Calculations on the reaction Ru(C6H6)(chd·H)* + H2 → RuH(C6H6)* + chd·H2 on Si(100)-(2×1), with one H on each dimer atom, carrying the product of Si-H* + Ru(C6H6)(chd) → Si-Ru(C6H6)(chd·H)* (cell footprint 1.18 nm²) with r2SCAN+rVV10 yield a final-state (FS) bond length of the new Ru–H bond of 1.60 Å.
Calculations on the reaction Ru(chd)(CO)2* + H2 → Ru(chd)(CO)(H2)* + CO on TiN(111), with a full layer of O in the places of the next N, and H on one O in three, carrying the product of Ru(chd)(CO)3 → Ru(chd)(CO)2* + CO (cell footprint 0.93 nm²) with r2SCAN+rVV10 yield a final-state (FS) bond length of the new Ru–H bond of 1.76 Å.
Calculations on the reaction Ru(EtCp)* + H2 → RuH* + EtCpH on β-Si3N4(0001) with 6.0 OH and 6.0 NH per nm², carrying the product of O-H* + Ru(EtCp)(NC4H4) → O-Ru(EtCp)* + pyrrole (1.50 nm² cell) with r2SCAN+rVV10 (remark: other bonds change too; the slab has a lower form) yield a final-state (FS) bond length of the new Ru–H bond of 1.62 Å.
Calculations on the reaction Ru(EtCp)* + H2 → RuH* + EtCpH on AlN(0001), with NH2 on three in four of the top Al atoms and NH3 on the rest, carrying the product of N-H* + Ru(EtCp)(NC4H4) → N-Ru(EtCp)* + pyrrole (cell footprint 1.00 nm²) with r2SCAN+rVV10 (remark: the polar slab has an unscreened field; the precursor's own reaction is doubtful) yield a final-state (FS) bond length of the new Ru–H bond of 1.59 Å.
With r2SCAN+rVV10, we obtain for the reaction Ru(C6H6)* + H2 → Ru(H2)* + C6H6 (with the co-reactant's H-H bond parted) on hydroxylated monoclinic ZrO2(-111), with 4.5 bridging OH per nm², carrying the product of Ru(C6H6)(chd) → Ru(C6H6)* + chd (cell footprint 1.33 nm²) a final-state (FS) bond length of the new Ru–H bond of 1.65 Å.
Calculations on the reaction Ru(acac)2(CO)* + H2 → RuH(acac)(CO)* + Hacac on amorphous TiO2 with 4.1 OH per nm², carrying the product of Ru(acac)2(CO)2 → Ru(acac)2(CO)* + CO (1.46 nm² cell) with r2SCAN+rVV10 (remark: one patch of a glass that a learned potential made) yield a final-state (FS) bond length of the new Ru–H bond of 1.64 Å.
With r2SCAN+rVV10, we obtain for the reaction RuEt(CO)2* + H2 → RuH(CO)2* + C2H6 on Cu2O(100) with 5.6 bridging OH per nm² (a model of copper's native oxide), carrying the product of O-H* + RuCpEt(CO)2 → O-RuEt(CO)2* + CpH (1.43 nm² cell) (remark: the precursor's own reaction is doubtful) a final-state (FS) bond length of the new Ru–H bond of 1.84 Å.
Calculations on the reaction Ru(C6H6)(chd·H)* + H2 → RuH(C6H6)* + chd·H2 on amorphous MoO3 with 4.1 OH per nm² (a model of molybdenum's native oxide), carrying the product of O-H* + Ru(C6H6)(chd) → O-Ru(C6H6)(chd·H)* (cell footprint 1.46 nm²) with r2SCAN+rVV10 (remark: one patch of a glass that a learned potential made; the precursor's own reaction is doubtful) yield a final-state (FS) bond length of the new Ru–H bond of 1.54 Å.